Within r2SCAN, a Nb2Mn3Si(11-22) slab (#194) is found to have a surface energy of 2.31 J/m².
Ba2Ag2PbBi2Te4 (P-3m1) was studied in HSE06 with spin-orbit coupling, where its theoretical band gap equals 0.42 eV.
Within r2SCAN+U, FeTiO3F (#4) is found to have a density of 4.38 g/cm³ and an energy above competing phases of 11 meV/atom. Measurements on FeTiO3F (rutile, P42/mnm) find a density of 4.39 g/cm³ (X-ray density, X-ray cell).
YBi2SbTe6 (R3m) was studied in r2SCAN+rVV10, where its density equals 6.76 g/cm³, its energy above competing phases equals 17 meV/atom and its cohesive energy equals 3.30 eV/atom.
Within r2SCAN, Tb13Cr3Ge2Te12 (#99) is found to have a volume of 27.2 Å³ per atom.
Within r2SCAN, ZnFe2GeN4 (#7) is found to have a net magnetic moment of 0.00 μB per atom.
Within diffusion Monte Carlo on cohesion (with LDA's fixed nodes, against r2SCAN+rVV10), Zr(HPO4)F2 (P-1) is found to have a correction by diffusion Monte Carlo to the cohesive energy of -0.09 eV per atom.
Within r2SCAN+U, TiV2O5 (Cc) is found to have a formation energy of -2.82 eV per atom.
Within r2SCAN, MnCuSb (F-43m) is found to have a volume of 18.8 Å³ per atom.
Within the learned potential PET-MAD, at its own relaxed structure and not DFT's, Sc2Si (#38) is found to have a volume in a learned potential, at its own relaxed structure of 20.84 Å³ per atom, a formation energy in a learned potential, at its own relaxed structures of -0.677 eV per atom and an energy above rivals in a learned potential, at its own relaxed structures of 59 meV per atom.
Within r2SCAN, FePdPt (#107) is found to have a volume of 14.3 Å³ per atom.
Within r2SCAN, LaCrGeO5 (#15) is found to have a formation energy of -2.66 eV per atom.
Within HSEsol, Rb2PaNbS6 (#225) is found to have a net magnetic moment of 0.00 μB per atom.
VMn3Pd2 (#65) was studied in r2SCAN, where its shear modulus equals 66 GPa and its Young's modulus equals 170 GPa.
MoCrC2 (#25) was studied in PBEsol, where its bulk modulus equals 363 GPa.
Within r2SCAN, Mn2Pd3S6 (#166) is found to have a bulk modulus of 46 GPa.
Within r2SCAN, TaFePt2 (#139) is found to have a density of 17.49 g/cm³, a cohesive energy of 6.61 eV/atom and a states at Fermi level of 0.405 per eV per atom.
a Sb2TeS2(10-1) slab (#13) was studied in r2SCAN+rVV10 (remark: perhaps lowered by a distortion), where its surface energy equals 0.15 J/m².
KBiMgIrO6 (#146) was studied in HSE06, where its theoretical band gap equals 1.31 eV.
The (110) surface of Cs4PH2I3 (Fmm2) was studied in r2SCAN, where its surface energy equals 0.14 J/m².
sanmartinite (zinc tungstate) was studied in r2SCANh, where its theoretical least direct gap equals 4.24 eV, its theoretical band gap with spin-orbit coupling equals 4.19 eV, its density equals 7.96 g/cm³ and its energy above competing phases equals -56 meV/atom. Experimentally, it has a density of 7.872 g/cm³ (sanmartinite (wolframite type), 298 K, X-ray density, X-ray diffraction).
Within r2SCAN, Ge2ON2 (#62) is found to have a net magnetic moment of 0.00 μB per atom.
AgSiTe2 (#2) was studied in r2SCAN+rVV10, where its density equals 5.29 g/cm³, its energy above competing phases equals 2 meV/atom and its cohesive energy equals 3.34 eV/atom.
a La4Cr4O11(21-2) slab (#13) was studied in r2SCAN+U, where its surface energy equals 1.40 J/m².